Calculated properties

| Compound | Symmetry | Theory | Total magnetic moment per atom [μB per atom] |
|---|---|---|---|
| boroethane (B$_2$H$_6$) | C2/m | optB86b-vdW | 0.00 |
| Ba$_3$Sr$_4$V$_2$O$_{11}$ (barium strontium vanadium oxide) | I4/mmm | r²SCAN+U+rVV10 | 0.00 |
| Li$_2$MgC (lithium magnesium carbide) | Fm$\bar{3}$m | r²SCAN+rVV10 | 0.00 |
| Cs5Sc2Ga3S10 | C2/c | HSE | 0.00 |
| YBiV$_2$O$_8$ (yttrium bismuth vanadium oxide) | I$\bar{4}$m2 | r²SCAN | 0.00 |
| SrBeGe$_2$S$_6$ | P1 | r²SCAN | 0.00 |
| zincblende iron monoarsenide | - | r²SCAN | 0.00 |
| RaAgF$_6$ (radium silver fluoride) | P$\bar{1}$ | r²SCAN | 0.00 |